At the optB86b-vdW level, GaS multilayer (N = 4) with stacking sequence (AbbA)(BaaB)(AbbA)(BaaB) (site order: bottom to top, uppercase = anion) (remark: not checked against measurements) shows a mean electrostatic potential at layer 2's atoms minus layer 1's (from the bottom) of 7.5 mV, a mean electrostatic potential at layer 3's atoms minus layer 2's (from the bottom) of 0.0 mV and a mean electrostatic potential at layer 4's atoms minus layer 3's (from the bottom) of -7.5 mV.